Relaxed structures from a DFT study of Sn on Ga's site at the As core of the 90° Shockley partial in GaAs (F-43m)

They can include metastable forms and reference structures, such as a clean host or a free molecule. Learned potentials proposed many of the starting structures, and made any amorphous part.

The defect in the dipole's cell (As288Ga287Sn, charge +1), relaxed in r2SCAN:
576
Lattice="19.6274 -19.6999 0.0151 21.968 19.6999 -0.0305 0 0 16.0337" pbc="T T T"
Ga 22.726 -15.994 0.01
As 15.681 -13.518 0.008
As 22.623 -13.538 0.007
Ga 18.006 -12.701 0.01
As 10.977 -10.238 0.02
As 17.97 -10.244 0.008
Ga 20.292 -9.431 0.006
As 20.324 -6.973 0.007
As 27.195 -6.996 -0.001
Ga 22.641 -6.152 0.003
Ga 29.497 -6.214 0.016
Ga 8.594 -6.11 0.018
Ga 15.704 -6.135 0.001
As 29.543 -3.756 0.009
As 8.502 -3.656 0.018
As 22.763 -3.692 0.001
Ga 3.813 -2.864 0.014
Ga 18.191 -2.867 0.001
Ga 25.081 -2.864 -0.007
As 18.534 -0.424 0.001
Ga 1.117 0.42 0.014
As 35.444 2.847 -0.002
As 21.141 2.87 -0.003
As 14.359 2.998 -0.009
Ga 16.641 3.746 0
Ga 23.469 3.708 -0.006
Ga 37.76 3.73 -0.019
As 30.596 6.113 0.029
As 16.71 6.182 0.005
As 23.58 6.163 -0.002
Ga 19.002 6.986 -0.002
Ga 25.907 6.98 0.002
Ga 32.928 6.978 -0.009
As 12.13 9.404 -0.014
As 19.022 9.434 0.002
As 25.945 9.44 -0.001
Ga 14.426 10.194 0.024
Ga 21.319 10.258 -0.007
Ga 28.269 10.267 0.01
As 21.282 12.714 -0.014
As 28.245 12.73 -0.005
Ga 16.686 13.443 -0.016
Ga 23.584 13.542 -0.013
As 23.475 15.998 -0.024
Ga 18.847 16.791 -0.023
As 3.452 -0.414 0.075
Ga 7.908 0.399 0.059
Ga 30.574 3.629 0.078
As 14.4 12.635 0.065
Ga 31.849 -3.038 0.202
Ga 13.888 0.616 0.269
As 32.365 -0.636 0.687
Ga 11.644 0.607 1.303
As 34.685 -0.687 1.6
Ga 12.178 -6.044 1.944
As 12.241 -3.564 1.853
As 28.779 -0.475 1.948
Ga 24.324 0.427 1.932
Ga 39.308 0.452 1.933
As 10.969 2.928 1.895
Ga 8.703 7.004 1.945
As 16.985 -16.805 2.004
Ga 19.299 -15.976 2.015
As 19.172 -13.527 2.012
As 26.044 -13.508 1.988
Ga 14.473 -12.73 2.012
Ga 21.481 -12.711 2.01
As 14.466 -10.252 2.01
As 21.44 -10.257 2.007
As 28.303 -10.264 1.988
Ga 30.612 -9.52 2.001
Ga 9.813 -9.379 2.03
Ga 16.804 -9.426 2.014
Ga 23.743 -9.434 2.007
As 30.598 -7.091 2.006
As 16.841 -6.96 2.019
As 23.768 -6.982 2.006
As 9.827 -6.89 2.017
Ga 26.071 -6.178 2.001
Ga 19.179 -6.15 2.012
As 5.024 -3.667 2.027
As 19.306 -3.69 2.017
As 26.162 -3.72 1.998
Ga 35.092 -3.102 1.994
Ga 21.642 -2.857 2.002
Ga 28.463 -2.936 2.013
Ga 14.685 -2.807 1.98
As 21.972 -0.41 1.984
Ga 17.501 0.41 2.032
As 4.237 2.872 2
As 17.716 2.867 2.005
As 24.634 2.874 1.987
Ga 34.119 3.61 1.975
Ga 20.018 3.696 2.004
Ga 27.002 3.675 1.996
Ga 6.493 3.752 1.961
Ga 13.211 3.815 1.969
As 27.084 6.143 2
As 34.094 6.101 1.989
As 13.269 6.234 2.001
As 20.127 6.152 2.003
Ga 15.573 6.977 2.01
Ga 22.433 6.986 2.003
Ga 29.428 6.954 2.038
As 15.579 9.414 2.024
As 22.471 9.444 2.001
As 29.46 9.439 2.014
Ga 17.868 10.231 2.008
Ga 24.784 10.272 2.001
As 17.831 12.682 2.004
As 24.76 12.733 1.996
Ga 20.119 13.507 1.992
Ga 27.078 13.573 2.002
As 20.013 15.964 1.972
Ga 22.292 16.811 1.979
As 21.975 19.272 1.981
Ga 32.881 -6.321 2.111
Ga 7.345 -2.789 2.064
As 15.211 -0.399 2.061
Ga 4.649 0.425 2.065
As 31.696 2.775 2.134
As 32.832 -3.885 2.234
As 7.03 -0.337 2.203
Ga 31.017 0.401 2.457
As 11.755 -0.36 3.634
Sn 35.695 0.408 3.84
Ga 11.193 -2.747 3.914
As 38.218 -0.459 3.926
Ga 27.637 0.407 3.904
Ga 9.858 3.798 3.924
As 9.845 6.229 3.942
As 20.44 -16.82 4.02
Ga 22.736 -15.992 4.022
As 15.683 -13.519 4.016
As 22.619 -13.543 4.015
Ga 18.013 -12.703 4.015
Ga 24.912 -12.723 4.008
As 10.979 -10.251 4.027
As 24.864 -10.277 4.008
As 17.974 -10.249 4.014
Ga 27.16 -9.483 3.998
Ga 13.304 -9.379 4.006
Ga 20.295 -9.436 4.012
As 20.328 -6.98 4.011
As 27.155 -7.048 4.005
As 13.323 -6.893 3.984
Ga 29.463 -6.341 4.011
Ga 22.641 -6.153 4.008
Ga 15.681 -6.105 4.021
Ga 8.672 -5.995 4.028
As 29.455 -3.923 4
As 36.239 -3.768 4.028
As 22.759 -3.698 4.003
As 15.779 -3.64 4.03
As 8.699 -3.489 4.032
Ga 3.787 -2.876 4.02
Ga 25.07 -2.876 3.999
Ga 18.161 -2.848 4.018
As 3.445 -0.421 4.019
As 25.342 -0.422 3.974
Ga 1.133 0.428 3.996
Ga 14.054 0.395 4.048
Ga 20.871 0.42 4.023
As 28.142 2.831 4.024
As 14.285 2.867 3.957
As 21.154 2.871 4.004
As 7.573 2.997 3.99
As 35.406 3.003 4.001
Ga 16.579 3.679 4.002
Ga 23.483 3.704 3.996
Ga 37.803 3.734 3.982
As 16.68 6.134 4.012
As 23.594 6.165 4.001
Ga 12.136 7.01 4.003
Ga 18.979 6.956 4.006
Ga 25.921 6.992 4.002
Ga 32.929 6.96 4.009
As 12.127 9.438 4.009
As 19.01 9.409 4.007
As 25.967 9.461 4.001
Ga 14.437 10.185 4.037
Ga 21.307 10.245 4.005
Ga 28.297 10.307 4.01
As 21.272 12.702 4
As 28.305 12.79 4
Ga 16.687 13.467 4.017
Ga 23.573 13.529 3.997
As 23.457 15.985 3.988
Ga 18.876 16.762 3.982
As 18.524 -0.406 4.076
Ga 30.554 3.625 4.127
As 30.589 6.108 4.072
As 14.419 12.618 4.076
Ga 31.662 -3.05 4.245
Ga 8.07 0.608 4.289
As 31.145 -0.642 4.771
Ga 10.309 0.598 5.328
As 28.842 -0.623 5.763
As 10.94 2.92 5.906
As 16.965 -16.813 6.029
Ga 19.285 -15.986 6.025
As 19.163 -13.534 6.024
As 26.043 -13.506 6.026
Ga 14.511 -12.689 6.026
Ga 21.475 -12.719 6.022
As 21.432 -10.265 6.019
As 28.306 -10.265 6.002
As 14.484 -10.225 6.007
Ga 30.607 -9.494 6.03
Ga 9.813 -9.383 6.031
Ga 16.818 -9.417 6.017
Ga 23.734 -9.444 6.011
As 30.597 -7.063 6.038
As 16.855 -6.96 6.011
As 23.754 -6.995 6.013
As 9.826 -6.895 6.03
Ga 26.058 -6.206 6.011
Ga 19.189 -6.15 6.014
Ga 12.175 -6.047 6.008
As 26.123 -3.759 6.011
As 4.999 -3.697 6.016
As 19.317 -3.695 6.01
As 12.229 -3.561 6.006
Ga 28.419 -3.029 5.985
Ga 35.077 -3.001 6.03
Ga 21.651 -2.864 6.01
Ga 7.306 -2.809 6.015
As 34.721 -0.525 6.025
As 21.986 -0.417 6.018
Ga 24.301 0.44 5.998
Ga 39.292 0.441 5.981
As 4.233 2.878 6.015
As 17.695 2.863 6.012
As 24.618 2.884 6.008
Ga 13.231 3.708 5.971
Ga 20.011 3.685 6.005
Ga 26.969 3.705 6.002
Ga 6.5 3.755 6.019
As 20.122 6.144 6.009
As 13.256 6.158 5.991
As 27.073 6.164 6.014
As 34.148 6.178 6.017
Ga 8.709 6.996 5.963
Ga 15.553 6.951 6.017
Ga 22.431 6.974 6.005
As 15.572 9.395 6.038
As 22.468 9.432 6.007
As 29.454 9.457 6.023
Ga 17.866 10.212 6.011
Ga 24.781 10.258 6.005
As 17.839 12.661 6.01
As 24.75 12.717 6
Ga 20.12 13.512 6.007
Ga 27.066 13.549 5.998
As 20.015 15.973 6.003
Ga 22.297 16.821 5.994
As 21.996 19.284 5.973
Ga 32.892 -6.31 6.092
Ga 14.641 -2.779 6.057
As 6.75 -0.4 6.096
Ga 4.472 0.417 6.056
Ga 17.325 0.418 6.072
Ga 34.201 3.725 6.087
Ga 29.412 6.982 6.05
As 32.855 -3.873 6.173
As 14.932 -0.331 6.198
As 31.889 2.84 6.156
Ga 32.489 0.459 6.485
As 10.197 -0.387 7.638
Ga 10.815 -2.773 7.914
As 25.502 -0.421 7.938
Ga 27.888 0.422 7.899
Ga 35.938 0.412 7.922
Ga 9.873 3.767 7.926
As 20.434 -16.823 8.032
Ga 22.727 -15.993 8.029
As 15.681 -13.519 8.032
As 22.624 -13.538 8.026
Ga 18.006 -12.701 8.031
Ga 24.908 -12.68 8.017
As 10.977 -10.238 8.041
As 17.97 -10.244 8.026
As 24.878 -10.237 8.017
Ga 13.313 -9.406 8.017
Ga 20.292 -9.431 8.024
Ga 27.182 -9.442 8.006
As 20.324 -6.973 8.024
As 27.198 -6.994 8.016
As 13.354 -6.936 7.991
Ga 22.641 -6.152 8.02
Ga 29.5 -6.208 8.036
Ga 8.594 -6.11 8.035
Ga 15.704 -6.135 8.018
As 36.233 -3.808 8.018
As 8.502 -3.655 8.035
As 15.832 -3.681 8.013
As 22.762 -3.692 8.018
As 29.554 -3.748 8.028
Ga 3.813 -2.865 8.033
Ga 18.191 -2.867 8.018
Ga 25.08 -2.864 8.01
As 18.534 -0.424 8.018
As 38.223 -0.439 7.978
Ga 20.853 0.422 8.001
As 35.446 2.841 8.033
As 7.629 2.879 8
As 21.141 2.87 8.013
As 28.176 2.861 7.984
As 14.359 2.998 8.008
Ga 16.641 3.747 8.017
Ga 23.469 3.709 8.011
Ga 37.76 3.729 8.015
As 30.595 6.117 8.05
As 9.84 6.201 7.962
As 16.71 6.182 8.022
As 23.58 6.163 8.015
Ga 12.138 6.972 7.993
Ga 19.002 6.986 8.015
Ga 25.907 6.98 8.02
Ga 32.928 6.978 8.025
As 12.131 9.404 8.004
As 19.022 9.434 8.019
As 25.945 9.44 8.016
Ga 14.427 10.194 8.043
Ga 21.319 10.258 8.012
Ga 28.269 10.267 8.028
As 21.282 12.713 8.012
As 28.245 12.73 8.012
Ga 16.687 13.446 8.011
Ga 23.584 13.542 8.006
As 23.475 15.998 8
Ga 18.851 16.792 8.002
As 3.453 -0.414 8.097
Ga 1.118 0.42 8.051
Ga 7.908 0.399 8.076
Ga 30.568 3.635 8.112
As 14.401 12.635 8.085
Ga 31.861 -3.026 8.234
Ga 13.888 0.616 8.286
As 32.411 -0.633 8.751
Ga 11.644 0.607 9.319
As 34.71 -0.618 9.767
As 12.241 -3.564 9.869
Ga 24.323 0.427 9.95
As 10.969 2.928 9.912
As 16.982 -16.812 10.033
Ga 19.289 -15.979 10.035
As 19.171 -13.529 10.031
As 26.045 -13.507 10.006
Ga 14.469 -12.733 10.037
Ga 21.479 -12.712 10.027
As 14.465 -10.254 10.028
As 21.44 -10.258 10.025
As 28.304 -10.262 10.005
Ga 30.613 -9.517 10.018
Ga 9.812 -9.377 10.049
Ga 16.802 -9.427 10.033
Ga 23.742 -9.434 10.024
As 30.602 -7.087 10.024
As 16.84 -6.961 10.037
As 23.768 -6.982 10.022
As 9.827 -6.889 10.034
Ga 19.178 -6.15 10.029
Ga 26.071 -6.177 10.018
Ga 12.178 -6.044 9.961
As 5.024 -3.667 10.046
As 19.306 -3.691 10.034
As 26.162 -3.719 10.014
Ga 35.098 -3.039 10.028
Ga 21.641 -2.858 10.019
Ga 28.464 -2.934 10.029
Ga 14.685 -2.807 9.996
As 28.781 -0.475 9.964
As 21.971 -0.41 10.002
Ga 17.501 0.41 10.049
Ga 39.275 0.436 9.999
As 4.238 2.872 10.018
As 17.716 2.867 10.021
As 24.633 2.874 10.005
Ga 34.143 3.588 10.036
Ga 20.018 3.696 10.021
Ga 27 3.675 10.016
Ga 6.494 3.753 9.978
Ga 13.212 3.815 9.986
As 27.084 6.143 10.018
As 34.097 6.085 10.013
As 13.269 6.234 10.018
As 20.127 6.151 10.02
Ga 8.704 7.006 9.962
Ga 15.573 6.977 10.027
Ga 22.433 6.985 10.02
As 15.58 9.413 10.042
As 22.471 9.443 10.019
As 29.459 9.44 10.032
Ga 17.869 10.231 10.025
Ga 24.784 10.273 10.019
As 17.832 12.68 10.026
As 24.76 12.733 10.014
Ga 20.115 13.518 10.014
Ga 27.078 13.573 10.019
As 20.005 15.975 10.004
Ga 22.285 16.816 10
As 21.956 19.274 10.005
Ga 32.886 -6.313 10.13
Ga 7.346 -2.789 10.082
As 15.211 -0.398 10.078
Ga 4.65 0.425 10.086
Ga 29.428 6.955 10.06
As 7.031 -0.337 10.221
As 31.7 2.778 10.155
As 32.85 -3.879 10.255
Ga 31.016 0.407 10.473
As 11.755 -0.36 11.65
Ga 11.193 -2.747 11.931
As 38.069 -0.429 11.934
Ga 27.638 0.407 11.92
Ga 35.689 0.425 11.89
Ga 9.859 3.798 11.941
As 20.439 -16.822 12.036
Ga 22.733 -15.992 12.039
As 15.675 -13.535 12.033
As 22.618 -13.543 12.032
Ga 18.001 -12.711 12.032
Ga 24.911 -12.723 12.025
As 10.979 -10.252 12.044
As 17.971 -10.255 12.031
As 24.864 -10.277 12.025
Ga 27.159 -9.483 12.014
Ga 13.303 -9.378 12.023
Ga 20.292 -9.438 12.028
As 20.327 -6.982 12.028
As 27.155 -7.049 12.022
As 13.323 -6.892 12.001
Ga 29.463 -6.341 12.027
Ga 22.64 -6.154 12.024
Ga 15.681 -6.105 12.038
Ga 8.672 -5.994 12.045
As 29.454 -3.924 12.015
As 36.234 -3.772 12.047
As 22.758 -3.699 12.02
As 15.779 -3.64 12.047
As 8.7 -3.488 12.049
Ga 3.784 -2.875 12.037
Ga 25.07 -2.876 12.014
Ga 18.161 -2.848 12.035
As 3.441 -0.421 12.036
As 25.343 -0.423 11.99
Ga 1.127 0.424 12.013
Ga 20.871 0.42 12.04
As 28.143 2.831 12.041
As 14.285 2.867 11.974
As 21.153 2.871 12.021
As 35.413 2.866 12.014
As 7.574 2.997 12.007
Ga 16.579 3.679 12.019
Ga 23.482 3.703 12.013
Ga 37.752 3.709 11.996
As 16.68 6.134 12.029
As 9.845 6.229 11.958
As 23.594 6.164 12.018
Ga 12.136 7.01 12.02
Ga 18.979 6.955 12.023
Ga 25.921 6.992 12.019
Ga 32.933 6.958 12.025
As 12.127 9.438 12.026
As 19.011 9.407 12.023
As 25.967 9.461 12.018
Ga 21.306 10.247 12.022
Ga 28.297 10.308 12.028
As 21.271 12.704 12.017
As 28.305 12.79 12.017
Ga 16.684 13.474 12.034
Ga 23.572 13.532 12.014
As 23.454 15.987 12.005
Ga 18.848 16.818 11.998
As 18.524 -0.406 12.093
Ga 14.054 0.395 12.065
Ga 30.557 3.623 12.146
As 30.591 6.107 12.089
Ga 14.436 10.184 12.054
As 14.42 12.616 12.093
Ga 31.661 -3.049 12.255
Ga 8.072 0.608 12.305
As 31.142 -0.644 12.777
Ga 10.31 0.598 13.346
As 28.845 -0.625 13.778
As 34.759 -0.48 13.925
Ga 39.251 0.424 13.943
As 10.94 2.921 13.923
As 16.958 -16.821 14.033
Ga 19.274 -15.991 14.037
As 19.161 -13.537 14.039
As 26.044 -13.505 14.042
Ga 14.506 -12.69 14.033
Ga 21.471 -12.721 14.037
As 21.431 -10.266 14.035
As 28.307 -10.264 14.018
As 14.484 -10.226 14.023
Ga 30.608 -9.492 14.046
Ga 9.813 -9.382 14.046
Ga 16.817 -9.418 14.032
Ga 23.733 -9.445 14.027
As 16.854 -6.96 14.027
As 23.753 -6.995 14.03
As 9.826 -6.894 14.046
Ga 26.056 -6.207 14.027
Ga 19.188 -6.15 14.03
Ga 12.174 -6.046 14.025
As 26.121 -3.76 14.027
As 4.999 -3.697 14.032
As 19.317 -3.696 14.026
As 12.229 -3.561 14.023
Ga 28.417 -3.03 13.997
Ga 21.651 -2.864 14.027
Ga 35.071 -2.949 14.028
Ga 7.307 -2.809 14.031
As 21.987 -0.417 14.035
Ga 24.302 0.439 14.014
As 4.234 2.878 14.03
As 17.695 2.863 14.029
As 24.617 2.883 14.026
Ga 13.232 3.708 13.988
Ga 20.011 3.685 14.022
Ga 26.969 3.703 14.017
Ga 34.223 3.705 14.047
Ga 6.5 3.755 14.036
As 20.122 6.144 14.027
As 13.255 6.157 14.008
As 27.073 6.163 14.03
As 34.151 6.165 14.026
Ga 8.709 6.997 13.98
Ga 15.553 6.951 14.034
Ga 22.431 6.974 14.021
As 22.468 9.432 14.023
As 29.454 9.456 14.04
Ga 17.867 10.21 14.027
Ga 24.781 10.258 14.022
As 17.839 12.658 14.022
As 24.75 12.717 14.016
Ga 20.115 13.524 14.018
Ga 27.066 13.55 14.014
As 20.004 15.985 14.004
Ga 22.287 16.826 14.007
As 21.972 19.286 13.983
As 30.599 -7.06 14.054
Ga 32.894 -6.302 14.105
Ga 14.641 -2.779 14.074
As 6.751 -0.4 14.112
Ga 4.473 0.417 14.069
Ga 17.325 0.418 14.089
Ga 29.413 6.981 14.065
As 15.573 9.394 14.054
As 32.861 -3.864 14.183
As 14.932 -0.331 14.215
As 31.901 2.834 14.164
Ga 32.531 0.452 14.453
As 10.197 -0.387 15.655
Ga 35.939 0.428 15.838
Ga 10.815 -2.773 15.931
Ga 27.891 0.42 15.912
Ga 9.873 3.767 15.943
As 20.432 -16.823 16.042
Ga 24.907 -12.681 16.033
As 24.876 -10.238 16.033
Ga 13.313 -9.406 16.031
Ga 27.18 -9.445 16.022
As 13.354 -6.936 16.008
As 36.229 -3.811 16.007
As 15.832 -3.681 16.029
As 25.504 -0.422 15.955
As 38.217 -0.439 15.981
Ga 20.853 0.422 16.018
As 7.628 2.878 16.016
As 28.179 2.859 15.999
As 9.839 6.201 15.979
Ga 12.137 6.972 16.009
